Crystal, Functional, Remark, Theoretical band gap of the dielectric [eV]
amorphous Si₀.₇Ta₀.₃O₁.₈₄N₀.₂/4H-SiC stack, dielectric-dependent PBE0, a learned potential made the glass, 6.57
amorphous Ta₀.₆La₀.₄O₂.₁/4H-SiC stack, dielectric-dependent PBE0, a learned potential made the glass, 5.87
amorphous Y0.6P0.4O1.9 on 4H-SiC, dielectric-dependent PBE0, a learned potential made the glass, 7.46
amorphous AlScO₃/gallium nitride stack, dielectric-dependent PBE0, a learned potential made the glass, 6.53
amorphous Zr₀.₈La₀.₂O₁.₉/4H-SiC stack, dielectric-dependent PBE0, a learned potential made the glass, 5.71
amorphous Al₂Mg₂O₅/gallium nitride stack, dielectric-dependent PBE0, a learned potential made the glass, 6.59
amorphous Hf1O1.22N0.52 on GaN, dielectric-dependent PBE0, a learned potential made the glass, 4.31
amorphous Al₀.₆Pr₀.₄O₁.₅/gallium nitride stack, dielectric-dependent PBE0, a learned potential made the glass; 4f levels left out, 6.18
amorphous Al₀.₈Ca₀.₂O₁.₄/gallium nitride stack, dielectric-dependent PBE0, a learned potential made the glass, 6.99
amorphous Sc₀.₆Al₀.₄O₁.₅/gallium nitride stack, dielectric-dependent PBE0, a learned potential made the glass, 6.45
amorphous B₀.₇Ge₀.₃O₁.₆₅/4H-SiC stack, dielectric-dependent PBE0, a learned potential made the glass, 8.88
amorphous Al₀.₆Si₀.₄O₀.₃₈N₀.₈₈/gallium nitride stack, dielectric-dependent PBE0, a learned potential made the glass, 4.97
amorphous Be₀.₅Zr₀.₅O₀.₉₁N₀.₃₉/4H-SiC stack, dielectric-dependent PBE0, a learned potential made the glass, 4.27
amorphous Hf₀.₇Ta₀.₃O₁.₃₁N₀.₅₆/gallium nitride stack, dielectric-dependent PBE0, a learned potential made the glass, 3.98
amorphous Al0.7La0.3O0.91N0.39 on GaN, dielectric-dependent PBE0, a learned potential made the glass, 4.72
amorphous Y₀.₅Zr₀.₅O₁.₀₇N₀.₄₆/4H-SiC stack, dielectric-dependent PBE0, a learned potential made the glass, 4.02